We ran transition-state theory on HSE06-D3(BJ)//r2SCAN+rVV10 with a CCSD(T) cluster correction on the reaction SiH2Br2(g) → SiH2Br* + Br* (dissociative adsorption) at two bonded surface atoms (bare Si and bare Si) on H-terminated Si(110) (except at the reaction site) (1.25 nm² cell) (remark: r2SCAN+rVV10 missed its lab check on barriers) and found that its log10 of the gas-surface reaction rate per available site (s⁻¹) at a reactant partial pressure of 1 Torr and 400 °C is 3.5, its log10 of the gas-surface reaction rate per available site (s⁻¹) at a reactant partial pressure of 1 Torr and 600 °C is 2.9, its log10 of the gas-surface reaction rate per available site (s⁻¹) at a reactant partial pressure of 1 Torr and 800 °C is 2.5, its log10 of the gas-surface reaction rate per available site (s⁻¹) at a reactant partial pressure of 1 Torr and 1000 °C is 2.3, its base-10 logarithm of the forward reaction rate constant (s⁻¹) from the adsorbed complex at 400 °C is 11.8 and its base-10 logarithm of the forward reaction rate constant (s⁻¹) from the adsorbed complex at 600 °C is 11.9. We ran transition-state theory on HSE06-D3(BJ)//r2SCAN+rVV10 with a CCSD(T) cluster correction on the etch step (*O)3Si(CH3) + H2O(g) → (*O)2Si(CH3)(OH) + *OH (H2O breaking the Si-O back bond) on α-cristobalite SiO2(101) with 4.9 Si-CH3 per nm² (1.63 nm² cell) (remark: r2SCAN+rVV10 missed its lab check on barriers; a lower path may exist) and found that its log10 of the forward rate per vacant site (s⁻¹) from the gas at a reactant partial pressure of 1 Torr and 25 °C is -25.9, its log10 of the forward rate per vacant site (s⁻¹) from the gas at a reactant partial pressure of 1 Torr and 250 °C is -14.1, its log10 of the forward rate per vacant site (s⁻¹) from the gas at a reactant partial pressure of 1 Torr and 600 °C is -7.7, its log10 k (k in s⁻¹, reaction from the adsorbed state, 25 °C) is -20.1 and its log10 k (k in s⁻¹, reaction from the adsorbed state, 250 °C) is -6.6.